Computed values

Sn2FeTe2F2 in P-4m2
functional: r²SCAN
formation energy per atom: -0.95 eV/atom

BaMg6Ag4 in P-6m2, no. 187
functional: r²SCAN+D4
DOS within ~0.4 eV of EF: 0.516 states/eV per atom

Ag3SO4F in P-43m, no. 215, ε_biax = -3.6% in the (001) plane
functional: DD-RSH-CAM
calculated Eg: 4.32 eV

WCo7 in Fm-3m, no. 225, using the WCu7 cell parameters
functional: OFR2
DOS within ~0.2 eV of EF: 0.988 states/eV per atom
spin polarization ratio near the Fermi energy: -71.62 %
maximum local spin moment: 2.056 Bohr magnetons

SrGeV2O8 in P-3, no. 147
functional: r²SCAN
calculated Eg: 3.55 eV

YTiF6 in Fm-3m
functional: r²SCAN
net spin moment: 0.12 μ_B/atom

LiSb3O4Br2 in Amm2, no. 38, ε_biax = -2% in the (100) plane
functional: r²SCAN+D4+SOC
calculated minimum vertical band gap: 2.885 eV

GaAlB2As4 in Ima2, no. 46
functional: TPSSh
calculated Eg: 1.09 eV

MnNb2S4Se2 in P3m1, no. 156, nonmagnetic calculation
functional: r²SCAN+rVV10
DOS within ~0.4 eV of EF: 0.749 states/eV per atom

ordered W0.25Mo0.75 in P2/m, no. 10
functional: PET-OMat-S (machine-learned potential)
compression modulus: 259 GPa

Ba3Ti2O7 in Imm2, no. 44
functional: r²SCAN
longest Ba bond length in the first coordination shell: 2.882 Å

Y2CS in R-3m, no. 166
functional: PBEsol
DOS within ~0.2 eV of EF: 0.096 states/eV per atom